- O vacancy with added NH near the interface of SiO2 on the polar faces of 4H-SiC (model 3), in a-SiO$_2$ 0.8 Å from interface 1, the Si-face 4H-SiC(0001)/a-SiO$_2$ interface: HSE06 hybrid DFT (remark: one site in one model; the passivant doesn't stay bonded at the defect) net magnetic moment (spin only) in charge state -2 0.00 μ_B
- the reaction Al(CH3)2(Cp)* → Al(CH3)2* + (Cp)* on Al-terminated D023-ZrAl3(110): RPBE//rev-vdW-DF2 (remark: this method puts whole depositions too far uphill) reaction energy E$_{rxn}$, non-interacting separate adsorbates -0.45 eV
- amorphous SiO$_2$ slab bearing 4.1 OH per square nanometer of surface, band of the Si-O stretch of OH bonded to Si (mixed with the bend of OH bonded to Si; motion of the slab's own bonds; the 2nd highest in wavenumber of 3 such; one mode per cell) at the reacting site after the step O-H* + SiMe3Cl → O-SiMe3* + HCl, 1.5 nm² supercell: r2SCAN+rVV10 (remark: one small patch, and a learned potential made the glass; the product may have lower forms) avg. bond length (stretching bonds) 1.595 Å, Cartesian harmonic force constant k coupling the two atoms along their bond 31.9 eV/Å², assigned motion's contribution to the vibrational band 50 %
- N$_2$H$_4$ on clean Ni(111), undissociated, 1.20 molecules/nm²: rev-vdW-DF2 (remark: the same calculation in r2SCAN+rVV10 missed its lab check) adsorption energy (negative if bound) -1.29 eV
- ZB ZnO containing 4.17% sodium and 4.17% gallium (cation basis), relaxed lattice parameters and positions (zero stress), one Zn$_{44}$Na$_2$Ga$_2$O$_{48}$ SQS, no configurational averaging: r2SCAN+rVV10 (remark: not checked against measurements) energy difference from the wurtzite phase, E − E$_{wurtzite}$ 27.8 meV per formula unit
- single W atom on suspended single-layer 1H-TaS$_2$ with one V_S in the top face: rev-vdW-DF2 (remark: not checked against measurements) ΔE‡ for passage through the sheet from the most stable site 1.99 eV
- In and La co-doped wurtzite AlN (16.7% and 16.7% of cation sites, respectively), fully relaxed, one Al$_{32}$In$_8$La$_8$N$_{48}$ SQS, uniform switching through the layered hexagonal (P6_3/mmc) structure: r2SCAN+rVV10 volume per cation at the transition state 25.01 Å3, c/a ratio at the transition state 1.352, calculated band gap (at the transition state) 1.71 eV
- tetragonal W$_5$Si$_3$ (space group #140), W$_5$Si$_3$ structure, under uniaxial tensile stress along [001]: r2SCAN meta-GGA (remark: past the first instability in r2SCAN) lowest phonon frequency at 7.5% tensile strain (small-supercell wavevectors, translational modes excluded, negative if imaginary) -1.77 THz, lowest phonon frequency at 12.5% tensile strain (small-supercell wavevectors, translational modes excluded, negative if imaginary) -3.40 THz, lowest phonon frequency at 20% tensile strain (small-supercell wavevectors, translational modes excluded, negative if imaginary) -4.00 THz, lowest phonon frequency at 30% tensile strain (small-supercell wavevectors, translational modes excluded, negative if imaginary) -3.75 THz
- adsorbed ZrF$_3$ on ZrSi$_2$(021) (axes c < a < b) with Si termination: RPBE//rev-vdW-DF2 (remark: the same calculation in rev-vdW-DF2 missed its lab check) adsorption energy E$_{ads}$ (negative = bound) -2.04 eV, formation energy, ΔE$_{form}$, using solid Zr, HF gas and H$_2$ gas as references -5.51 eV
- In-Ga-O in the amorphous phase (In:Ga at. ratio 1:5), Ga atom (with a share of the trapped electrons; neighbours O at 1.90, 1.90 and 1.94 Å; nearest metal Ga at 2.66 Å; 1.47 Å from the defect) at an O vacancy (charge 0; the missing O was bonded to 1 In and 2 Ga; nearest metals Ga at 1.5 Å, Ga at 1.7 Å, In at 2.2 Å, Ga at 3.5 Å and Ga at 3.6 Å): HSE06 on r2SCAN geometries (remark: such values missed their lab check; a learned potential made the glass) ⁷¹Ga quadrupolar coupling constant C_Q -20.6 MHz, electric field gradient asymmetry parameter 0.58
- an As dangling bond (backed by two Ga and one As) near the interface of Al2O3 on As-terminated GaAs(001), 1.6 Å into the GaAs from interface 2, the lower As-terminated (001) face of GaAs against Al2O3, total charge 0, reaction: As-H + H2O → As-OH + H2: HSE06 hybrid DFT (remark: one path at one site in one model; an end point may not be fully relaxed; the path dips below its start; not checked against measurements) initial state (IS) energy with the noninteracting neutral passivated defect and H$_2$O gas molecule as the reference -0.36 eV
- bare Mo(110), band of the bend of SiH bonded to three Mo (the lower in wavenumber of 2 such; 2 modes per cell) at the reacting site after the step Si2H6 → SiH3* + SiH3*, 1.1 nm² cell: r2SCAN+rVV10 (remark: such values missed their lab check in r2SCAN+rVV10; the product may have lower forms) intensity-weighted average harmonic wavenumber 540 cm⁻¹, ω$_{harm}$ (D in place of H) 401 cm⁻¹
- Si dangling-bond site backed by three N and substituted with As, near the interface of Si$_3$N$_4$ on the polar orientations of Al$_{0.25}$Ga$_{0.75}$N, interface 2, Al$_{0.25}$Ga$_{0.75}$N (000$\bar{1}$) (N face)/amorphous Si$_3$N$_4$, d = 5.1 Å into the Si$_3$N$_4$: TASK (remark: one site in one model; shallow levels aren't counted) q(E$_F$ = E$_{VBM}$), Al$_{0.25}$Ga$_{0.75}$N 0.00 e, stable charge state for the Fermi level at the Al$_{0.25}$Ga$_{0.75}$N conduction band minimum -2 e
- In-Ga-Zn oxide (amorphous, 2:3:1 metal atomic ratio), Ga atom (bonded to 4 O; 2.44 Å from the defect) at interstitial H (charge +1; as a hydroxyl; nearest metals Ga at 2.4 Å, Ga at 2.5 Å, Ga at 2.6 Å, In at 2.8 Å and Zn at 2.8 Å): r2SCAN meta-GGA (remark: not checked against measurements; a learned potential made the glass; without the cell's charged background, about 0.2 eV higher per unit of positive charge; with the core hole its sign may differ) initial-state Ga 1s core-level binding energy shift relative to the Ga average in the defect-free film 0.10 eV, initial-state Ga 1s core-level binding energy shift relative to the same atom in the defect-free structure 0.30 eV
- Ca and Zr co-doped wurtzite GaN (16.7% and 16.7% of cation sites, respectively), (0001) growth plane, -2% biaxial strain, disorder represented by a single quasi-random Ga$_{32}$Ca$_8$Zr$_8$N$_{48}$ supercell: r2SCAN+rVV10 effective CN of N 3.6, mean interatomic distance from N to its bonded neighbors 1.984 Å
- entrance-channel complex of the gas-phase In(CH$_3$)Cl$_2$ + HCl → InCl$_3$ + CH$_4$ protolysis, S = 0: ωB97X-D3(BJ) d(H–C) for the bond formed by the reaction 4.24 Å, MBO(H–C) for the bond formed during the reaction 0.00